rev-vdW-DF2//r2SCAN+rVV10 gives RuO4 adsorbed on a full inhibitor layer of octylphosphonic acid (bound by OctPO3H2 + OH* → PC8H18O3* + H2O; 4.1 per nm²), less one molecule per cell, on amorphous SiO2 with 4.1 OH per nm² (1.45 nm² cell) (remark: not checked against measurements; one patch of a glass that a learned potential made; the reference layer relaxed to a lower form; the slab has a lower form) an energy of molecular adsorption, with negative values meaning bound of -0.48 eV.